Ca3Ru2O7 [Cmc21] by r²SCAN → mean net atomic charge of Ca from Bader analysis 1.59 e, mean net atomic charge of Ru from Bader analysis 1.82 e, mean net atomic charge of O from Bader analysis -1.20 e